am-InGaZnO₄, O atom (of a hydroxyl; neighbours Ga at 1.86 Å (which has 4 O), Zn at 2.04 Å (4 O), Zn at 2.48 Å (5 O); H at 0.985 Å; 0.99 Å from the defect) at interstitial H (charge +1; as a hydroxyl; nearest metals Zn at 2.3 Å, Ga at 2.5 Å, Zn at 2.6 Å, Ga at 2.7 Å and Zn at 3.4 Å) by HSE06 ΔSCF on r2SCAN geometries (remark: a learned potential made the glass; without the cell's charged background, about 0.2 eV higher per unit of positive charge) => core-level O 1s binding-energy shift (relative to its element's mean in the defect-free film) 1.52 eV